Simulation summary

Q: What does r²SCAN+rVV10 give for the (001) facet of NiSeS (P2$_{1}$3) (5.7-Å-thick slab)?
A: The E$_{vac}$ − E$_{CBM}$ is 5.2 eV.

Q: What does LDA give for the (001) surface of KFeCl4 (P21/c) (4.9 Å film)?
A: The E$_{vac}$ − E$_{CBM}$ is 5.7 eV.

Task: estimate the PBEsol+D3 result for the (110) facet of chalcopyrite copper gallium selenide (7.9-Å-thick slab).
Answer: E$_{vac}$ − E$_{CBM}$ 3.9 eV
Experimentally, CuGaSe2 (I-42d) has an electron affinity of 4 eV.

Task: estimate the LDA result for a free-standing 2D crystal of ZnAs$_{2}$F$_{12}$ (P$\bar{1}$) (2 ML).
Answer: E$_{vac}$ − E$_{CBM}$ 6.4 eV

Q: What does LDA give for the (010) facet of Mg$_{2}$SSe (Pmmn) (21.3-Å-thick slab)?
A: The E$_{vac}$ − E$_{CBM}$ is 3.3 eV.

Q: What does r²SCAN give for a thin film exposing the (11$\bar{2}$0) face of Cs$_{3}$Rb$_{3}$Bi$_{2}$ (~10 Å thick, outermost Cs replaced by Na)?
A: The E$_{vac}$ − E$_{CBM}$ is 2.1 eV.

Task: estimate the HISS result for the (110) facet of BaSrCdPBi (Cmc2$_{1}$) (13.3-Å-thick slab).
Answer: E$_{vac}$ − E$_{CBM}$ 1.9 eV

Q: What does AM05 give for the (010) facet of Mg$_{2}$AgInS$_{4}$ (Cm) (10.1-Å-thick slab)?
A: The E$_{vac}$ − E$_{CBM}$ is 4.0 eV.